{"compound": "CoNiBe2", "space_group": "P4/mmm", "method": "r2SCAN+rVV10", "atomic volume [Å³/atom]": 8.5}